{"compound": "NaAu9Zn3", "space_group": "C2/m", "method": "r2SCAN", "calculated density [g/cm^3]": 14.37, "energy above the lowest-energy combination of other phases [meV atom⁻¹]": 12, "cohesive energy per atom [eV atom⁻¹]": 3.00, "density of states at the Fermi level [per eV per atom]": 0.26}
{"compound": "Pt5ZnAl2", "space_group": "Cmmm, #65", "method": "r2SCAN", "calculated density [g/cm^3]": 15.71, "energy above the lowest-energy combination of other phases [meV atom⁻¹]": 4, "cohesive energy per atom [eV atom⁻¹]": 5.45, "density of states at the Fermi level [per eV per atom]": 0.14}
{"compound": "CdAlSbSe", "space_group": "Pca21, #29", "method": "r²SCAN+rVV10", "calculated density [g/cm^3]": 4.96, "energy above the lowest-energy combination of other phases [meV atom⁻¹]": 12, "cohesive energy per atom [eV atom⁻¹]": 3.14}
{"compound": "Ti3Cr2Ge3", "space_group": "P63/mcm", "method": "r2SCAN", "calculated density [g/cm^3]": 6.40, "energy above the lowest-energy combination of other phases [meV atom⁻¹]": 30, "cohesive energy per atom [eV atom⁻¹]": 4.56, "density of states at the Fermi level [per eV per atom]": 0.87}
{"compound": "AuInSe2", "space_group": "I-42m, #121", "method": "r²SCAN+rVV10", "calculated density [g/cm^3]": 7.04, "energy above the lowest-energy combination of other phases [meV atom⁻¹]": 16, "cohesive energy per atom [eV atom⁻¹]": 3.39}
{"compound": "1T-NbSe2", "method": "r²SCAN+rVV10", "calculated density [g/cm^3]": 6.30, "energy above the lowest-energy combination of other phases [meV atom⁻¹]": 47, "cohesive energy per atom [eV atom⁻¹]": 5.02, "density of states at the Fermi level [per eV per atom]": 0.60, "experiment": "NbSe2 (P63/mmc): density 6480 kg/m³"}
{"compound": "RbCd2Cl5", "space_group": "Cmcm, #63", "method": "r²SCAN+rVV10", "calculated density [g/cm^3]": 3.84, "energy above the lowest-energy combination of other phases [meV atom⁻¹]": 31, "cohesive energy per atom [eV atom⁻¹]": 2.90}
{"compound": "NdBi2AuO4", "space_group": "P4/mmm, #123", "method": "r2SCAN", "calculated density [g/cm^3]": 9.74, "energy above the lowest-energy combination of other phases [meV atom⁻¹]": 76}
{"compound": "Ga5GeSb3Te", "space_group": "P1, #1", "method": "r²SCAN+rVV10", "calculated density [g/cm^3]": 5.52, "energy above the lowest-energy combination of other phases [meV atom⁻¹]": 6, "cohesive energy per atom [eV atom⁻¹]": 3.22}
{"compound": "LiAg40Au15", "space_group": "P1, #1", "method": "r2SCAN", "calculated density [g/cm^3]": 12.45, "energy above the lowest-energy combination of other phases [meV atom⁻¹]": 19, "cohesive energy per atom [eV atom⁻¹]": 3.05, "density of states at the Fermi level [per eV per atom]": 0.26}
{"compound": "Li2MgGeO4", "space_group": "Pmn21, #31", "method": "r2SCAN", "calculated density [g/cm^3]": 3.37, "energy above the lowest-energy combination of other phases [meV atom⁻¹]": -7, "cohesive energy per atom [eV atom⁻¹]": 4.85}
{"compound": "In2Ti5N3", "space_group": "R-3m, #166", "method": "r2SCAN", "calculated density [g/cm^3]": 6.37, "energy above the lowest-energy combination of other phases [meV atom⁻¹]": 12, "cohesive energy per atom [eV atom⁻¹]": 5.60, "density of states at the Fermi level [per eV per atom]": 0.59}